{"formula": "Ti substituting for Si at the (101) twin boundary in C54 TiSi2", "case": "2.49 nm⁻² solute, setting a < b < c", "xc": "r2SCAN", "shortest Ti-Si distance [Å]": 2.53, "shortest Ti-Ti distance [Å]": 2.65, "Bader charge of the Ti solute [e]": 0.99, "expansion normal to the boundary, relative to the clean one [Å]": 0.13}